Computed values

Cd4Ba4P4BrCl3 (space group R3m) by rev-vdW-DF2 -> theoretical E_g 1.2 eV
(110)-oriented Al2CuCo surface (space group Fm-3m), 4.1 Å thin film by DFT-LDA -> workfunction 4.9 eV